DFT results

When ZnBe31O32 (space group No. 215) (temperature: 300) is calculated with Boltzmann equation in PET-MAD, on a structure that the potential relaxed and DFT didn't, the four-phonon scattering rate normalized to the total rate for heat-carrying phonons at 300 K (BTE with MLP force constants) is 2.7 %, the MFP below which phonons contribute 50% of κ_lat at 300 K (ML potential, BTE) is 53.7 nm, the lattice contribution to the a-axis thermal conductivity at 300 K (MLFF + BTE) is 81.33 W m⁻¹ K⁻¹, the MLIP-based phonon thermal conductivity in the b direction at 300 K from Boltzmann transport theory is 81.33 W m⁻¹ K⁻¹ and the lattice thermal conductivity along [001] at 300 K obtained by solving the BTE with MLIP force constants is 81.33 W m⁻¹ K⁻¹.
We ran Boltzmann equation in PET-MAD, on a structure that the potential relaxed and DFT didn't on Fe7Os2Al6Si9 (space group No. 2) (temperature: 300) and found that its four-phonon scattering rate normalized to the total rate for heat-carrying phonons at 300 K (BTE with MLP force constants) is 3.0 %, its MFP below which phonons contribute 50% of κ_lat at 300 K (ML potential, BTE) is 48.1 nm, its lattice contribution to the a-axis thermal conductivity at 300 K (MLFF + BTE) is 7.00 W m⁻¹ K⁻¹, its MLIP-based phonon thermal conductivity in the b direction at 300 K from Boltzmann transport theory is 6.43 W m⁻¹ K⁻¹ and its lattice thermal conductivity along [001] at 300 K obtained by solving the BTE with MLIP force constants is 6.36 W m⁻¹ K⁻¹.
When K10Ni4CoO10 (space group I4/m) (temperature: 300) is calculated with Boltzmann equation in PET-OMat, on a structure that the potential relaxed and DFT didn't, the four-phonon scattering rate normalized to the total rate for heat-carrying phonons at 300 K (BTE with MLP force constants) is 18.8 %, the MFP below which phonons contribute 50% of κ_lat at 300 K (ML potential, BTE) is 7.5 nm, the lattice contribution to the a-axis thermal conductivity at 300 K (MLFF + BTE) is 1.55 W m⁻¹ K⁻¹, the MLIP-based phonon thermal conductivity in the b direction at 300 K from Boltzmann transport theory is 1.55 W m⁻¹ K⁻¹ and the lattice thermal conductivity along [001] at 300 K obtained by solving the BTE with MLIP force constants is 2.35 W m⁻¹ K⁻¹.
When Cu2SiTe3 (space group No. 9) (temperature: 300) is calculated with Boltzmann equation in PET-MAD, on a structure that the potential relaxed and DFT didn't, the four-phonon scattering rate normalized to the total rate for heat-carrying phonons at 300 K (BTE with MLP force constants) is 14.4 %, the MFP below which phonons contribute 50% of κ_lat at 300 K (ML potential, BTE) is 123.4 nm, the lattice contribution to the a-axis thermal conductivity at 300 K (MLFF + BTE) is 6.95 W m⁻¹ K⁻¹, the MLIP-based phonon thermal conductivity in the b direction at 300 K from Boltzmann transport theory is 6.06 W m⁻¹ K⁻¹ and the lattice thermal conductivity along [001] at 300 K obtained by solving the BTE with MLIP force constants is 6.89 W m⁻¹ K⁻¹.
When Na2PbNiO4 (space group No. 122) (temperature: 300) is calculated with Boltzmann equation in PET-OMat, on a structure that the potential relaxed and DFT didn't, the four-phonon scattering rate normalized to the total rate for heat-carrying phonons at 300 K (BTE with MLP force constants) is 3.6 %, the MFP below which phonons contribute 50% of κ_lat at 300 K (ML potential, BTE) is 83.7 nm, the lattice contribution to the a-axis thermal conductivity at 300 K (MLFF + BTE) is 3.56 W m⁻¹ K⁻¹, the MLIP-based phonon thermal conductivity in the b direction at 300 K from Boltzmann transport theory is 3.56 W m⁻¹ K⁻¹ and the lattice thermal conductivity along [001] at 300 K obtained by solving the BTE with MLIP force constants is 3.46 W m⁻¹ K⁻¹.
When CsGaTe2 (space group No. 15) (temperature: 300) is calculated with Boltzmann equation in PET-MAD, on a structure that the potential relaxed and DFT didn't, the four-phonon scattering rate normalized to the total rate for heat-carrying phonons at 300 K (BTE with MLP force constants) is 12.8 %, the MFP below which phonons contribute 50% of κ_lat at 300 K (ML potential, BTE) is 16.5 nm, the lattice contribution to the a-axis thermal conductivity at 300 K (MLFF + BTE) is 0.50 W m⁻¹ K⁻¹, the MLIP-based phonon thermal conductivity in the b direction at 300 K from Boltzmann transport theory is 0.49 W m⁻¹ K⁻¹ and the lattice thermal conductivity along [001] at 300 K obtained by solving the BTE with MLIP force constants is 0.24 W m⁻¹ K⁻¹.
When CeHf7O16 (space group No. 111) (temperature: 300) is calculated with Boltzmann equation in PET-OMat, on a structure that the potential relaxed and DFT didn't, the four-phonon scattering rate normalized to the total rate for heat-carrying phonons at 300 K (BTE with MLP force constants) is 7.3 %, the MFP below which phonons contribute 50% of κ_lat at 300 K (ML potential, BTE) is 33.9 nm, the lattice contribution to the a-axis thermal conductivity at 300 K (MLFF + BTE) is 9.39 W m⁻¹ K⁻¹, the MLIP-based phonon thermal conductivity in the b direction at 300 K from Boltzmann transport theory is 9.39 W m⁻¹ K⁻¹ and the lattice thermal conductivity along [001] at 300 K obtained by solving the BTE with MLIP force constants is 4.38 W m⁻¹ K⁻¹.
When CaGd2ThAs4 (space group No. 15) (temperature: 300) is calculated with Boltzmann equation in PET-OMat, on a structure that the potential relaxed and DFT didn't, the four-phonon scattering rate normalized to the total rate for heat-carrying phonons at 300 K (BTE with MLP force constants) is 6.2 %, the MFP below which phonons contribute 50% of κ_lat at 300 K (ML potential, BTE) is 60.7 nm, the lattice contribution to the a-axis thermal conductivity at 300 K (MLFF + BTE) is 5.17 W m⁻¹ K⁻¹, the MLIP-based phonon thermal conductivity in the b direction at 300 K from Boltzmann transport theory is 5.20 W m⁻¹ K⁻¹ and the lattice thermal conductivity along [001] at 300 K obtained by solving the BTE with MLIP force constants is 6.60 W m⁻¹ K⁻¹.